DFT results

Compound	Symmetry	Theory	Result
ScVP	P4/nmm	r²SCAN	Sc 3d partial density of states at the Fermi level per eV per Sc atom 0.60; V 3d partial density of states at the Fermi level per eV per V atom 0.73; P 3p partial density of states at the Fermi level per eV per P atom 0.042
CaPdIn3	Pnma, no. 62	r²SCAN	Ca 3d partial density of states at the Fermi level per eV per Ca atom 0.31; Pd 4d partial density of states at the Fermi level per eV per Pd atom 0.16; In 5s partial density of states at the Fermi level per eV per In atom 0.051; In 5p partial density of states at the Fermi level per eV per In atom 0.31
Cu15Ga4Si	P4/mmm, no. 123	r²SCAN	Cu 3d partial density of states at the Fermi level per eV per Cu atom 0.089; Ga 4s partial density of states at the Fermi level per eV per Ga atom 0.064; Ga 4p partial density of states at the Fermi level per eV per Ga atom 0.46; Si 3p partial density of states at the Fermi level per eV per Si atom 0.46
HfZr2Pd4Sb4	Pm, no. 6	r²SCAN	Hf 5d partial density of states at the Fermi level per eV per Hf atom 0.29; Zr 4d partial density of states at the Fermi level per eV per Zr atom 0.41; Pd 4d partial density of states at the Fermi level per eV per Pd atom 0.093; Sb 5s partial density of states at the Fermi level per eV per Sb atom 0.008; Sb 5p partial density of states at the Fermi level per eV per Sb atom 0.10
CaCu2ZnSi	Imm2	r²SCAN	Ca 3d partial density of states at the Fermi level per eV per Ca atom 0.45; Cu 3d partial density of states at the Fermi level per eV per Cu atom 0.11; Zn 3d partial density of states at the Fermi level per eV per Zn atom 0.013; Si 3p partial density of states at the Fermi level per eV per Si atom 0.54
ScZrNiRu	F-43m, no. 216	r²SCAN	Sc 3d partial density of states at the Fermi level per eV per Sc atom 0.40; Zr 4d partial density of states at the Fermi level per eV per Zr atom 0.66; Ni 3d partial density of states at the Fermi level per eV per Ni atom 0.56; Ru 4d partial density of states at the Fermi level per eV per Ru atom 0.35
LaHf5	P-62m, no. 189	r²SCAN	La 5d partial density of states at the Fermi level per eV per La atom 0.48; La 4f partial density of states at the Fermi level per eV per La atom 0.12; Hf 5d partial density of states at the Fermi level per eV per Hf atom 0.79
Bi2HgNpO8	Cmmm	r²SCAN	Bi 6s partial density of states at the Fermi level per eV per Bi atom 0.16; Bi 6p partial density of states at the Fermi level per eV per Bi atom 0.012; Hg 5d partial density of states at the Fermi level per eV per Hg atom 0.022; Np 6d partial density of states at the Fermi level per eV per Np atom 0.018; Np 5f partial density of states at the Fermi level per eV per Np atom 0.29; O 2p partial density of states at the Fermi level per eV per O atom 0.12